Calculated properties

Task: estimate the r2SCAN result for an N vacancy with added 2 H near the interface of Al2SiO5 on GaN(0001) (1.5 Å into the GaN from interface 1, the Ga face, (0001), of GaN against Al2SiO5) (remark: one site in one model; the defect moves or rebonds away from this site; includes a wider rearrangement of the stack; the passivant doesn't stay bonded at the defect; an unsure charge correction; not checked against measurements).
Answer: binding energy (positive if bound) relative to 2 separate atoms of interstitial H 5.1 Å into the GaN (Fermi level at the VBM of GaN) 0.51 eV